Computed values

Ga4Sb3As [P-43m], (210) surface plane, terminated by half a layer of SbAs, with Ga beneath, from the bulk band edges
functional: r2SCAN+rVV10
ionization energy: 4.72 eV

Cu3In2GaSe6 [C2], (001) surface plane, CuSe-terminated, with Ga beneath, from the bulk band edges
functional: HSE06 hybrid DFT
ionization energy: 5.62 eV

GaAl3As4 [P-43m], As on Ga's site
functional: HSE06 hybrid DFT
transition level above valence band (+2/+1): 0.65 eV
transition level below conduction band (+2/+1): 1.25 eV
transition level above valence band (+1/0): 1.07 eV
transition level below conduction band (+1/0): 0.83 eV

corundum-type Mg4Ta2O9 [P-3c1], (10-10) surface, ending in Mg2O2 over O, from the bulk band edges
functional: HSE06 hybrid DFT
ionization energy: 7.15 eV

AgTaS3 [Cmcm], Sr replacing Ag (SrAg)
functional: HSE06 hybrid DFT
transition level above valence band (+1/0): 0.36 eV
transition level below conduction band (+1/0): 0.03 eV

Si, interstitial Ar diffusion, diamond-cubic, charge state 0
functional: HSE06 hybrid DFT
migration barrier (in all three dimensions): 1.27 eV

V2O3(SeO4)2 [C2/c], Cl replacing O (Cl_O), 8f (0.15, 0.12, 0.91), at equilibrium with the competing phases the host would decompose into
functional: r2SCAN with HSE06 band edges
formation energy with Fermi level in mid gap: 1.76 eV

alpha-quartz SiO2 [P3_221], C-As pair (CO–AsSi)
functional: r2SCAN meta-GGA
remark: As_Si–C_O(+4) may not be converged; As_Si–C_O can rearrange into a lower defect; the host may rearrange around As_Si–C_O(+2); the host may rearrange around As_Si–C_O(+4)
transition level above valence band (+4/+2): -0.37 eV

Pr2(HPO3)3·H2O [P2_1/c], O interstitial (O_i)
functional: HSE06 hybrid DFT
remark: 4f levels left out
transition level above valence band (-1/-2): 3.98 eV
transition level below conduction band (-1/-2): 3.45 eV

ZnBr2 [I41/acd], interstitial Li
functional: DD-RSH-CAM
remark: further charges may be stable
transition level above valence band (+1/0): 5.51 eV
transition level below conduction band (+1/0): 0.64 eV

rhombohedral SbI3, (10-11) surface plane, I-terminated, with I and Sb beneath
functional: r2SCAN+rVV10
surface energy: 0.21 J/m2

Ba4YSbO8 [Cmmm], (010) surface plane, O-terminated, with Ba2O beneath, from the bulk band edges
functional: HSE06 hybrid DFT
electron affinity: -0.13 eV

Ca2Mg2GeSi [P4mm], B replacing Ge (BGe), optimal growth conditions for forming the defect
functional: r2SCAN with HSE06 band edges
formation energy with Fermi level in mid gap: 1.59 eV

ScIn(BO3)2 [R-3], B vacancy defect (VB)
functional: r2SCAN with HSE06 band edges
unpaired electrons (charge +2): 1
unpaired electrons (charge +1): 0.00
unpaired electrons (charge -2): 1
unpaired electrons (charge -3): 0.00

FeTaTe3 [P2_1/m]
functional: r2SCAN+rVV10
calculated layer band gap: 0.06 eV
calculated layer band gap with spin-orbit coupling: 0.13 eV

Nb2B3 [Cmcm], B vacancy hopping, path: the easiest
functional: r2SCAN on a learned potential's paths
migration barrier: 1.43 eV

cubic inverse perovskite Ca3GeO, Ca interstitial (Ca_i), optimal growth conditions for forming the defect
functional: r2SCAN with HSE06 band edges
remark: further charges may be stable
formation energy with Fermi level at valence band top (charge +2): 4.62 eV
formation energy with Fermi level at valence band top (charge +1): 4.68 eV

CdxMg1−xSe (x = 0.629) [F-43m], random-alloy phase
functional: r2SCAN+rVV10
mixing energy: 1.8 meV/atom
interaction parameter: 0.015 eV per shared site
density: 4.79 g/cm³
volume above Vegard's law: -0.1 %

ilmenite CdSnO3 [R-3], (10-14) surface, ending in O over 2 O, from the bulk band edges
functional: HSE06 hybrid DFT
ionization energy: 8.19 eV

ferroelectric orthorhombic HfO2, Si-Al pair (SiHf–AlHf)
functional: PBE0
remark: the host may rearrange around Al_Hf–Si_Hf(+1); the host may rearrange around Al_Hf–Si_Hf(+2)
transition level above valence band (+2/+1): 1.01 eV

InGaZnO4 [P2/m], Mg-F pair (MgZn–FO), ordered alloy structure
functional: PBE0
binding energy (positive if they attract) (F_O(+1) + Mg_Zn(0) → F_O–Mg_Zn(+1)): 0.08 eV

TiCrC2 [P6_3/mmc], (0001) surface plane, terminated by half a layer of Ti, with C beneath
functional: r2SCAN meta-GGA
work function: 3.30 eV

InGaS3 [Cmc21], interstitial Ga
functional: HSE06 hybrid DFT
transition level above valence band (+3/+1): 1.66 eV
transition level below conduction band (+3/+1): 1.11 eV

L10 PtZn
functional: r2SCAN meta-GGA
calculated band gap with spin-orbit coupling: 0.00 eV

Sc3SbO7 [C222_1], (011) surface plane, terminated by 3 O, with O beneath, from the bulk band edges
functional: r2SCAN meta-GGA
ionization energy: 7.16 eV

Fe6Si [R-3m], (10-17) surface, ending in Fe6Si over Fe6Si
functional: r2SCAN meta-GGA
surface energy: 2.34 J/m2

scheelite LuVO4, N replacing O (N_O)
functional: r2SCAN with HSE06 band edges
remark: further charges may be stable
transition level above valence band (+3/+1): 1.66 eV
transition level below conduction band (+3/+1): 2.52 eV
transition level above valence band (+1/0): 1.70 eV
transition level below conduction band (+1/0): 2.48 eV
transition level above valence band (0/-1): 2.08 eV
transition level below conduction band (0/-1): 2.09 eV

Al2CS [I-42d], interstitial C
functional: r2SCAN with HSE06 band edges
remark: further charges may be stable
zero phonon line (hole capture at charge +1): 1.34 eV
relaxation energy (hole capture at charge +1): 0.57 eV
mean phonon energy (hole capture at charge +1): 118 meV
lower bound on the Huang Rhys factor (hole capture at charge +1): 4.8
classical barrier to nonradiative capture (hole capture at charge +1): 0.26 eV
emission peak if radiative (hole capture at charge +1): 0.77 eV

Cu2HgSiTe2S2 [C2], Li replacing Hg (LiHg), optimal growth conditions for forming the defect
functional: r2SCAN with HSE06 band edges
formation energy with Fermi level in mid gap: -0.09 eV

Ca9In3O2 [C2/m], neutral In vacancy, site 4i at 0.16 0 0.66, In-rich
functional: r2SCAN meta-GGA
unrelaxed formation energy: 2.48 eV
change of net moment: -0.1 μB

Rb2CdCl4 [I4/mmm], (001) surface plane, Cl-terminated, with Rb beneath, from the bulk band edges
functional: r2SCAN+rVV10
ionization energy: 6.39 eV

ScSiSe3 [R-3], P replacing Se (PSe)
functional: r2SCAN+rVV10 with HSE06 band edges
unpaired electrons (charge +1): 0.00
unpaired electrons (charge 0): 1
unpaired electrons (charge -1): 0.00